Computed values

tetragonal Ru₄IrPdGe₂ (P4̄m2, no. 115) (same cell size and shape as Fe₄IrPdGe₂) was studied in rev-vdW-DF2, where its density of states within about 0.2 eV of the Fermi level equals 0.653 states/eV per atom.
trigonal Fe₃Co₂ (P3̄m1, no. 164) was studied in LDA, where its density of states within about 0.2 eV of the Fermi level equals 0.709 states/eV per atom, its spin polarisation near the Fermi level equals -53.17 % and its largest spin moment on one atom equals 2.677 μB.
Within LDA, tetragonal Y₄ZrN₅ (I4/m, no. 87) is found to have a density of states within about 0.2 eV of the Fermi level of 0.148 states/eV per atom.
orthorhombic ordered W₃Se₀.₅S₁.₅ (Amm2, no. 38) was studied in rVV10, where its density of states within about 0.2 eV of the Fermi level equals 0.755 states/eV per atom.